{"compound": "MgRh6P4", "space_group": "P-6m2", "method": "DFT-r2SCAN", "mean absorption cross section per unit volume of a small sphere in water at wavelengths from 700 to 1350 nm [μm² per μm³]": 5.8, "mean absorption cross section per unit volume of a small sphere in water at wavelengths from 400 to 700 nm [μm² per μm³]": 11.8}